First-principles data

According to hybrid DFT (HSE06), the C$_{\mathrm{Si}}$-Mg$_{\mathrm{Si}}$ complex in 4H-carborundum (in its lowest form at each charge) (remark: not checked against measurements) has a lowest principal value of the elastic dipole (positive if it expands the crystal) (charge -2, Fermi level at the valence band top) of -6.9 eV, a middle principal value of the elastic dipole (positive if it expands the crystal) (charge -2, Fermi level at the valence band top) of -2.3 eV and a highest principal value of the elastic dipole (positive if it expands the crystal) (charge -2, Fermi level at the valence band top) of 0.1 eV. At the DFT (r2SCAN) level, Hf on Al's site next to Hf on Al's site in alpha-Al2O3 [R-3c] (in its lowest form at each charge) (remark: the supercell may bias an open shell's anisotropy; not checked against measurements) shows a lowest principal value of the elastic dipole (positive if it expands the crystal) (charge +1, Fermi level at the valence band top) of 31.1 eV, a middle principal value of the elastic dipole (positive if it expands the crystal) (charge +1, Fermi level at the valence band top) of 35.1 eV and a highest principal value of the elastic dipole (positive if it expands the crystal) (charge +1, Fermi level at the valence band top) of 35.1 eV. At the DD-r2SCAN level, the N$_{\mathrm{O}}$-Ta$_{\mathrm{Hf}}$ complex in hafnium(IV) oxide [Pca2$_1$, orthorhombic] (in its lowest form at each charge) (remark: the supercell may bias an open shell's anisotropy; not checked against measurements) shows a lowest principal value of the elastic dipole (positive if it expands the crystal) (charge +1, Fermi level at the valence band top) of -6.2 eV, a middle principal value of the elastic dipole (positive if it expands the crystal) (charge +1, Fermi level at the valence band top) of -2.8 eV and a highest principal value of the elastic dipole (positive if it expands the crystal) (charge +1, Fermi level at the valence band top) of 0.4 eV.